| crystal | space group | case | functional | remark | result | observed |
|---|---|---|---|---|---|---|
| wurtzite MgTe | - | (10-10) facet, film thickness 4.0 Å | HSE06@PBE | - | conduction band minimum below the vacuum level 2.65 eV | - |
| rock-salt MgSe | - | (110) facet, film thickness 5.8 Å | HSE06 | - | calculated minimum direct band gap 0.922 eV | bulk MgSe (zinc blende, F-43m): band gap = 4.05 eV (300 K) |
| FeB-type TiSi | Pnma | (010) surface, 5.5 Å film | PBE | - | work function φ 4.12 eV | - |
| wurtzite CdO | P6_3mc, hexagonal | Al replacing Cd (AlCd), substitution level 1/18 | PBEsol | - | cell parameter a 3.592 angstrom; lattice parameter c 5.694 angstrom; avg. dopant–NN distance (4 neighbors) 1.809 angstrom; ΔV/V (per-atom volumes) -2.375 % | - |
| L10 CoNi | - | (110) facet, film thickness 8.6 Å | PBEsol | - | work function φ 4.88 eV | - |
| ordered TiSi0.5Ge0.5 | C2/m, monoclinic | (100) facet, film thickness 6.5 Å | LDA | doubtful: it includes the strain energy of another functional's geometry | surface energy γ 1.31 J/m² | - |
| In2Ga2SSe3 | P3m1, trigonal | Pb replacing Ga (PbGa) (next to 1 In and 3 Se), at a (0001) biaxial strain of +1% (ordered structure's axes), site fraction 1/8 | PBE+D3(BJ) | doubtful: the moment doesn't fit the electron count, so bands are partly filled on this k-mesh | M_tot per cell 0.556 μB; largest single-site spin moment (m_max) 0.053 μB | - |
| ferroelectric LiTaO3 | R3c, rhombohedral | (11-20) facet, film thickness 7.8 Å | SevenNet-l3i5 (machine-learned potential) | - | surface energy γ 1.21 J/m² | - |